Computed values

Within r2SCAN + spin-orbit coupling, Bi2 Ge3 S6 (C2/m, no. 12) (remark: The undoped crystal's own electrons and holes change the coefficient by 10 μV/K or more up to 10¹⁸ per cm³ at 300 K, up to 10¹⁹ at 600 K and up to 10²⁰ at 900 K, and the second set's often at heavier doping and lower temperature too. Those values, of which some even have their sign reversed, hang on the gap, and on giving electrons and holes the same relaxation time. r2SCAN usually makes a gap too narrow. HSE06 gives these bands a gap of 0.38 eV) is found to have an intrinsic σ/τ along the most conductive axis at 300 K of 0.061 ×10¹⁸ per Ω m s, an intrinsic σ/τ along the most conductive axis at 600 K of 0.79 ×10¹⁸ per Ω m s, an intrinsic σ/τ along the most conductive axis at 900 K of 2.3 ×10¹⁸ per Ω m s, a second-highest principal conductivity over scattering time at 300 K without doping of 0.058 ×10¹⁸ per Ω m s, a second-highest principal conductivity over scattering time at 600 K without doping of 0.55 ×10¹⁸ per Ω m s and a second-highest principal conductivity over scattering time at 900 K without doping of 1.4 ×10¹⁸ per Ω m s.

Within HSE06 + spin-orbit coupling, As1 Ba1 F1 Zn1 (P4/nmm, no. 129) is found to have a 600 K conductivity-to-relaxation-time ratio (undoped) of 0.00093 ×10¹⁸ per Ω m s and a 900 K conductivity-to-relaxation-time ratio (undoped) of 0.031 ×10¹⁸ per Ω m s.

Within r2SCAN + spin-orbit coupling, Al1 N1 O1 Zn1 (Pmc21, no. 26) is found to have a 900 K conductivity-to-relaxation-time ratio (undoped) of 0.00044 ×10¹⁸ per Ω m s.

Within r2SCAN + spin-orbit coupling, AsS2 (P21) is found to have a 900 K conductivity-to-relaxation-time ratio (undoped) of 0.00095 ×10¹⁸ per Ω m s.

tetragonal WSi2 (I4/mmm) was studied in HSE06 + spin-orbit coupling, where its 300 K conductivity-to-relaxation-time ratio (undoped) equals 140 ×10¹⁸ per Ω m s, its 600 K conductivity-to-relaxation-time ratio (undoped) equals 150 ×10¹⁸ per Ω m s and its 900 K conductivity-to-relaxation-time ratio (undoped) equals 150 ×10¹⁸ per Ω m s.

ThRh2 (P63/mmc) was studied in HSE06 + spin-orbit coupling, where its 300 K conductivity-to-relaxation-time ratio (undoped) equals 74 ×10¹⁸ per Ω m s, its 600 K conductivity-to-relaxation-time ratio (undoped) equals 79 ×10¹⁸ per Ω m s and its 900 K conductivity-to-relaxation-time ratio (undoped) equals 85 ×10¹⁸ per Ω m s.

marcasite-type RuTe2 (Pnnm) was studied in r2SCAN + spin-orbit coupling (remark: The undoped crystal's own electrons and holes change the coefficient by 10 μV/K or more up to 10¹⁸ per cm³ at 600 K and up to 10¹⁹ at 900 K, and the second set's often at heavier doping and lower temperature too. Those values hang on the gap, and on giving electrons and holes the same relaxation time. r2SCAN usually makes a gap too narrow. HSE06 gives these bands a gap of 0.97 eV), where its a-axis electrical conductivity per relaxation time σ/τ of the undoped material at 300 K equals 0.00032 ×10¹⁸ per Ω m s, its a-axis electrical conductivity per relaxation time σ/τ of the undoped material at 600 K equals 0.083 ×10¹⁸ per Ω m s, its a-axis electrical conductivity per relaxation time σ/τ of the undoped material at 900 K equals 0.71 ×10¹⁸ per Ω m s, its undoped conductivity σ along lattice vector b divided by scattering time τ at 300 K equals 0.00020 ×10¹⁸ per Ω m s, its undoped conductivity σ along lattice vector b divided by scattering time τ at 600 K equals 0.055 ×10¹⁸ per Ω m s and its undoped conductivity σ along lattice vector b divided by scattering time τ at 900 K equals 0.51 ×10¹⁸ per Ω m s.

Within HSE06 + spin-orbit coupling, Ca1 Sn2 Sr1 Te4 (P2/m, no. 10) is found to have a 900 K conductivity-to-relaxation-time ratio (undoped) of 0.00078 ×10¹⁸ per Ω m s.

arsenopyrite-type RuAsS was studied in r2SCAN + spin-orbit coupling (remark: The undoped crystal's own electrons and holes change the coefficient by 10 μV/K or more up to 10¹⁹ per cm³ at 900 K, and the second set's often at heavier doping and lower temperature too. Those values hang on the gap, and on giving electrons and holes the same relaxation time. r2SCAN usually makes a gap too narrow. HSE06 gives these bands a gap of 1.51 eV), where its 600 K conductivity-to-relaxation-time ratio (undoped) equals 0.00071 ×10¹⁸ per Ω m s and its 900 K conductivity-to-relaxation-time ratio (undoped) equals 0.034 ×10¹⁸ per Ω m s.

Si1 Sr1 Zn1 (P63/mmc, no. 194) was studied in r2SCAN + spin-orbit coupling (remark: The undoped crystal's own electrons and holes change the coefficient by 10 μV/K or more up to 10²⁰ per cm³ at 300 K, up to 10²⁰ at 600 K and up to 10²¹ at 900 K, and the second set's often at heavier doping and lower temperature too. Those values, of which some even have their sign reversed, hang on the overlap, and on giving electrons and holes the same relaxation time. r2SCAN can close a real gap. HSE06 gives these bands no gap), where its a-axis electrical conductivity per relaxation time σ/τ of the undoped material at 300 K equals 87 ×10¹⁸ per Ω m s, its a-axis electrical conductivity per relaxation time σ/τ of the undoped material at 600 K equals 89 ×10¹⁸ per Ω m s, its a-axis electrical conductivity per relaxation time σ/τ of the undoped material at 900 K equals 94 ×10¹⁸ per Ω m s, its intrinsic σ/τ along c at 300 K equals 17 ×10¹⁸ per Ω m s, its intrinsic σ/τ along c at 600 K equals 19 ×10¹⁸ per Ω m s and its intrinsic σ/τ along c at 900 K equals 21 ×10¹⁸ per Ω m s.

Within HSE06 + spin-orbit coupling, Ba2 N1 Sb1 Zn1 (P21/m, no. 11) is found to have a 600 K conductivity-to-relaxation-time ratio (undoped) of 0.0011 ×10¹⁸ per Ω m s and a 900 K conductivity-to-relaxation-time ratio (undoped) of 0.043 ×10¹⁸ per Ω m s.

N3 Sr1 W1 (P1, no. 1) was studied in r2SCAN + spin-orbit coupling (remark: The undoped crystal's own electrons and holes change the coefficient by 10 μV/K or more up to 10¹⁸ per cm³ at 900 K, and the second set's often at heavier doping and lower temperature too. Those values hang on the gap, and on giving electrons and holes the same relaxation time. r2SCAN usually makes a gap too narrow. HSE06 gives these bands a gap of 1.92 eV), where its intrinsic σ/τ along the most conductive axis at 600 K equals 0.00013 ×10¹⁸ per Ω m s, its intrinsic σ/τ along the most conductive axis at 900 K equals 0.014 ×10¹⁸ per Ω m s, its second-highest principal conductivity over scattering time at 600 K without doping equals 6.2e-05 ×10¹⁸ per Ω m s, its second-highest principal conductivity over scattering time at 900 K without doping equals 0.0054 ×10¹⁸ per Ω m s, its undoped electrical conductivity normalised by relaxation time τ (third principal axis, 600 K) equals 3.5e-06 ×10¹⁸ per Ω m s and its undoped electrical conductivity normalised by relaxation time τ (third principal axis, 900 K) equals 0.00041 ×10¹⁸ per Ω m s.

Within r2SCAN + spin-orbit coupling, Nd1 Rb1 Te2 (R-3m, no. 166) is found to have an a-axis electrical conductivity per relaxation time σ/τ of the undoped material at 900 K of 0.0038 ×10¹⁸ per Ω m s and an intrinsic σ/τ along c at 900 K of 0.0012 ×10¹⁸ per Ω m s.

Within r2SCAN + spin-orbit coupling, As1 Bi2 Mg6 N1 (Fm-3m, no. 225) (remark: The undoped crystal's own electrons and holes change the coefficient by 10 μV/K or more up to 10¹⁸ per cm³ at 600 K and up to 10¹⁹ at 900 K, and the second set's often at heavier doping and lower temperature too. Those values, of which some even have their sign reversed, hang on the gap, and on giving electrons and holes the same relaxation time. r2SCAN usually makes a gap too narrow. HSE06 gives these bands a gap of 0.39 eV) is found to have a 300 K conductivity-to-relaxation-time ratio (undoped) of 0.0014 ×10¹⁸ per Ω m s, a 600 K conductivity-to-relaxation-time ratio (undoped) of 0.085 ×10¹⁸ per Ω m s and a 900 K conductivity-to-relaxation-time ratio (undoped) of 0.44 ×10¹⁸ per Ω m s.

Ag2 Cd1 Se3 Si1 Te1 (Cm, no. 8) was studied in HSE06 + spin-orbit coupling, where its 900 K conductivity-to-relaxation-time ratio (undoped) equals 0.0048 ×10¹⁸ per Ω m s.

Within r2SCAN + spin-orbit coupling, Mg1 Ru1 Sn4 (I4/mcm, no. 140) (remark: The undoped crystal's own electrons and holes change the coefficient by 10 μV/K or more up to 10²¹ per cm³ at 300 K, up to 10²¹ at 600 K and up to 10²¹ at 900 K, and the second set's often at heavier doping and lower temperature too. Those values, of which some even have their sign reversed, hang on the overlap, and on giving electrons and holes the same relaxation time. HSE06 gives these bands no gap) is found to have a 300 K conductivity-to-relaxation-time ratio (undoped) of 120 ×10¹⁸ per Ω m s, a 600 K conductivity-to-relaxation-time ratio (undoped) of 140 ×10¹⁸ per Ω m s and a 900 K conductivity-to-relaxation-time ratio (undoped) of 150 ×10¹⁸ per Ω m s.

Within HSE06 + spin-orbit coupling, C12H2AgBr2N4 (P-1, no. 2) is found to have an undoped electrical conductivity normalised by relaxation time τ (third principal axis, 300 K) of 6.1e-05 ×10¹⁸ per Ω m s, an undoped electrical conductivity normalised by relaxation time τ (third principal axis, 600 K) of 0.025 ×10¹⁸ per Ω m s and an undoped electrical conductivity normalised by relaxation time τ (third principal axis, 900 K) of 0.18 ×10¹⁸ per Ω m s.

As5Te7I (Cm) was studied in r2SCAN + spin-orbit coupling (remark: The undoped crystal's own electrons and holes change the coefficient by 10 μV/K or more up to 10¹⁹ per cm³ at 600 K and up to 10²⁰ at 900 K, and the second set's often at heavier doping and lower temperature too. Those values, of which some even have their sign reversed, hang on the gap, and on giving electrons and holes the same relaxation time. r2SCAN usually makes a gap too narrow. HSE06 gives these bands a gap of 0.57 eV), where its 300 K conductivity-to-relaxation-time ratio (undoped) equals 0.0035 ×10¹⁸ per Ω m s, its 600 K conductivity-to-relaxation-time ratio (undoped) equals 0.33 ×10¹⁸ per Ω m s and its 900 K conductivity-to-relaxation-time ratio (undoped) equals 1.7 ×10¹⁸ per Ω m s.

Ba2ZnHfS5 (Cmc21) was studied in HSE06 + spin-orbit coupling, where its 900 K conductivity-to-relaxation-time ratio (undoped) equals 5.3e-05 ×10¹⁸ per Ω m s.

Ag1 P2 (P21/c, no. 14) was studied in r2SCAN + spin-orbit coupling (remark: The undoped crystal's own electrons and holes change the coefficient by 10 μV/K or more up to 10¹⁸ per cm³ at 900 K, and the second set's often at heavier doping and lower temperature too. Those values hang on the gap, and on giving electrons and holes the same relaxation time. r2SCAN usually makes a gap too narrow. HSE06 gives these bands a gap of 1.23 eV), where its intrinsic σ/τ along the most conductive axis at 600 K equals 0.0023 ×10¹⁸ per Ω m s, its intrinsic σ/τ along the most conductive axis at 900 K equals 0.063 ×10¹⁸ per Ω m s, its second-highest principal conductivity over scattering time at 600 K without doping equals 0.0022 ×10¹⁸ per Ω m s, its second-highest principal conductivity over scattering time at 900 K without doping equals 0.062 ×10¹⁸ per Ω m s, its undoped electrical conductivity normalised by relaxation time τ (third principal axis, 600 K) equals 0.0011 ×10¹⁸ per Ω m s and its undoped electrical conductivity normalised by relaxation time τ (third principal axis, 900 K) equals 0.032 ×10¹⁸ per Ω m s.

Pt2 Rb1 S3 (R-3m, no. 166) was studied in r2SCAN + spin-orbit coupling (remark: The undoped crystal's own electrons and holes change the coefficient by 10 μV/K or more up to 10¹⁸ per cm³ at 900 K, and the second set's often at heavier doping and lower temperature too. Those values hang on the gap, and on giving electrons and holes the same relaxation time. r2SCAN usually makes a gap too narrow. HSE06 gives these bands a gap of 2.07 eV), where its a-axis electrical conductivity per relaxation time σ/τ of the undoped material at 900 K equals 0.0072 ×10¹⁸ per Ω m s and its intrinsic σ/τ along c at 900 K equals 0.0021 ×10¹⁸ per Ω m s.

Within HSE06 + spin-orbit coupling, Cs2Te5 (Cmcm) is found to have an a-axis electrical conductivity per relaxation time σ/τ of the undoped material at 600 K of 0.0014 ×10¹⁸ per Ω m s, an a-axis electrical conductivity per relaxation time σ/τ of the undoped material at 900 K of 0.029 ×10¹⁸ per Ω m s, an undoped conductivity σ along lattice vector b divided by scattering time τ at 600 K of 0.0034 ×10¹⁸ per Ω m s, an undoped conductivity σ along lattice vector b divided by scattering time τ at 900 K of 0.10 ×10¹⁸ per Ω m s, an intrinsic σ/τ along c at 600 K of 0.0010 ×10¹⁸ per Ω m s and an intrinsic σ/τ along c at 900 K of 0.025 ×10¹⁸ per Ω m s.

As1 Sb1 Se2 Te1 (R3m, no. 160) was studied in HSE06 + spin-orbit coupling, where its a-axis electrical conductivity per relaxation time σ/τ of the undoped material at 300 K equals 0.0016 ×10¹⁸ per Ω m s, its a-axis electrical conductivity per relaxation time σ/τ of the undoped material at 600 K equals 0.13 ×10¹⁸ per Ω m s, its a-axis electrical conductivity per relaxation time σ/τ of the undoped material at 900 K equals 0.86 ×10¹⁸ per Ω m s, its intrinsic σ/τ along c at 300 K equals 0.00083 ×10¹⁸ per Ω m s, its intrinsic σ/τ along c at 600 K equals 0.055 ×10¹⁸ per Ω m s and its intrinsic σ/τ along c at 900 K equals 0.34 ×10¹⁸ per Ω m s.

Within r2SCAN+U + spin-orbit coupling, Ca2 Ni3 O8 (C2/m, no. 12) (remark: The undoped crystal's own electrons and holes change the coefficient by 10 μV/K or more up to 10¹⁹ per cm³ at 900 K, and the second set's often at heavier doping and lower temperature too. Those values hang on the gap, and on giving electrons and holes the same relaxation time. HSE06 gives these bands a gap of 2.47 eV) is found to have a 600 K conductivity-to-relaxation-time ratio (undoped) of 0.00027 ×10¹⁸ per Ω m s and a 900 K conductivity-to-relaxation-time ratio (undoped) of 0.016 ×10¹⁸ per Ω m s.